Task: estimate the DFT (r2SCAN) result for amorphous Si50La29Ti21 oxide (remark: a learned potential made the glass).
Answer: DC dielectric constant 13.1

Task: estimate the DFT (r2SCAN) result for 82.2SiO2-11.1K2O-6.7ZrO2 glass (mol%) (remark: a learned potential made the glass).
Answer: DC dielectric constant 5.61

Task: estimate the DFT (r2SCAN) result for 92TiO2-8PbO glass (mol%) (remark: a learned potential made the glass).
Answer: DC dielectric constant 34.2

Task: estimate the DFT (r2SCAN) result for amorphous Ge20Ga12S38Te30 (remark: a learned potential made the glass).
Answer: DC dielectric constant 13.9

Q: What does DFT (r2SCAN) give for C45B26N24Si5 glass (2.987 g/cc) (remark: a learned potential made the glass)?
A: The DC dielectric constant is 9.51.

Q: What does DFT (r2SCAN) give for 62.8ZnO-20.9WO3-11.5SnO2-4.7In2O3 glass (mol%) (remark: a learned potential made the glass)?
A: The DC dielectric constant is 13.3.

Q: What does DFT (r2SCAN) give for Si0.64B0.36O1.463N0.238 glass (remark: a learned potential made the glass)?
A: The DC dielectric constant is 3.95.

Q: What does DFT (r2SCAN) give for 60.1SiO2-18.2Y2O3-16.8Al2O3-4.9B2O3 glass (mol%) (remark: a learned potential made the glass)?
A: The DC dielectric constant is 8.32.

Task: estimate the DFT (r2SCAN) result for Si0.54Al0.24Y0.22O1.332N0.292 glass (remark: a learned potential made the glass).
Answer: DC dielectric constant 8.37

Q: What does DFT (r2SCAN) give for 60.3SiO2-27.9TiO2-11.7La2O3 glass (mol%) (remark: a learned potential made the glass)?
A: The DC dielectric constant is 12.0.

Q: What does DFT (r2SCAN) give for Si0.8B0.2O0.76N0.76 glass (remark: a learned potential made the glass)?
A: The DC dielectric constant is 5.73.

Q: What does DFT (r2SCAN) give for amorphous Si50K30Al10B10 oxide (remark: a learned potential made the glass)?
A: The DC dielectric constant is 5.46.